orthorhombic zirconium germanide ZrGe2 in Cmcm, No. 63 / r²SCAN+rVV10 / ρ 7.24 g/cm^3 / E_compound − E_competing phases -58 meV/atom / energy of cohesion 5.36 eV per atom / total density of states (TDOS) at E_F 0.26 per eV per atom
tetragonal intermetallic Fe4Co5 in I4/mmm, No. 139 / DFT (r2SCAN) / modulus of rigidity 111 GPa / Young's modulus E 281 GPa
triclinic Zr7GeO16 in P1, No. 1 / DFT (r2SCAN) / modulus of rigidity 79 GPa / Young's modulus E 208 GPa
Cr2GaN in P63/mmc, (10-13) surface / DFT (r2SCAN) / workfunction 4.59 eV
triclinic Sr16AgCo7Te8O48 in P-1, No. 2 / r²SCAN+U / ρ 6.04 g/cm^3 / E_compound − E_competing phases 11 meV/atom
tetragonal cadmium tin antimonide CdSnSb2 in I-42d, No. 122 / DFT (r2SCAN) / ΔE_f -0.09 eV per atom
triclinic Sb7(AsF6)F34 in P-1, No. 2 / rev-vdW-DF2 / ΔE_f -2.20 eV per atom
orthorhombic intermetallic Ca4Ag3Zn in Pmm2, No. 25, (111)-oriented surface / r²SCAN+rVV10 / surface energy σ 0.77 J m⁻²
orthorhombic calcium nickel cobalt nitride Ca2NiCoN2 in Pmmm, No. 47 / DFT (r2SCAN) / mean atomic volume 14.8 Å³ per atom
trigonal Rb2SnSb2Se6 in P-3, No. 147 / G0W0 from r²SCAN (with r²SCAN's spin-orbit coupling added) / calculated lowest direct G₀W₀ quasiparticle gap including SOC 1.80 eV / lowest direct bandgap relative to the fundamental bandgap (one-shot GW with spin-orbit interaction) 0.34 eV
orthorhombic intermetallic Y4PtCu3 in Pmm2, No. 25 / DFT (LDA) / ΔE_f -0.52 eV per atom
tetragonal intermetallic TaMnPt6 in P4/mmm, No. 123 / DFT (r2SCAN) / ρ 19.03 g/cm^3 / E_compound − E_competing phases 12 meV/atom / energy of cohesion 6.34 eV per atom / total density of states (TDOS) at E_F 0.46 per eV per atom
double perovskite Ba2YSbO6 / DFT (r2SCAN) / r2SCAN electronic dielectric constant 3.95
orthorhombic intermetallic La2Ni in Pnma, No. 62 / DFT (r2SCAN) / modulus of rigidity 14 GPa / Young's modulus E 37 GPa
trigonal Zn5Te4Se in P3m1, No. 156 / r²SCAN+rVV10, harmonic / lowest Γ-point optical phonon frequency (r2SCAN, negative if imaginary) 18 cm⁻¹ / highest zone-centre mode frequency from r²SCAN, neglecting LO–TO splitting 231 cm⁻¹ / lowest wavenumber of the cell-doubling phonons calculated with r2SCAN (negative if imaginary) 9 cm⁻¹ / r²SCAN minimum phonon frequency (negative if imaginary, otherwise set to 0) 0 cm⁻¹ / highest lattice vibrational frequency from the r2SCAN meta-GGA 232 cm⁻¹ / avg. phonon freq. (DFT, r2SCAN) 132 cm⁻¹
monoclinic Rh4GeSb3 in Pm, No. 6 / r²SCAN+rVV10 / bulk elastic modulus 160 GPa
orthorhombic holmium cobalt silicide Ho3CoSi2 in Pnma, No. 62 / DFT (r2SCAN) / mean atomic volume 21.2 Å³ per atom
rhombohedral intermetallic Hg13Cd2 in R-3m, No. 166 / r²SCAN+rVV10 / ΔE_f 0.04 eV per atom
monoclinic gallium tin technetium oxide Ga16Sn7TcO32 in Cm, No. 8 / DFT (r2SCAN) / modulus of rigidity 27 GPa / Young's modulus E 71 GPa
triclinic Na12Co4GeO4(CO3)4(PO4)3 in P1, No. 1 / r²SCAN+U / bulk elastic modulus 69 GPa
cubic scandium zirconium nitride ScZr6N8 in Fm-3m, No. 225 / DFT (r2SCAN) / modulus of rigidity 169 GPa / Young's modulus E 411 GPa
monoclinic Cu2Al2Se3S in C2, No. 5, (11-1)-oriented surface / DFT (r2SCAN) / surface energy σ 0.51 J m⁻²
tetragonal silver copper tin sulfide Ag2CuSnS4 in I-42m, No. 121, neutral missing Ag atom / r²SCAN+rVV10 / vacancy-induced change in total magnetic moment 0.00 μB
monoclinic Bi2(TeO3)3 in P21/c, No. 14 / r²SCAN with spin-orbit coupling / spin splitting at the top of the valence band with the r2SCAN meta-GGA 0.000 meV / r2SCAN k-linear spin-splitting coefficient at the VBM 0.00 eV Å / proportion of Rashba-type spin texture at the VB edge calculated with r²SCAN 0.00 % / CBM spin splitting (r2SCAN) 0.000 meV / CBM k-linear spin-splitting strength (r2SCAN+SOC) 0.00 eV Å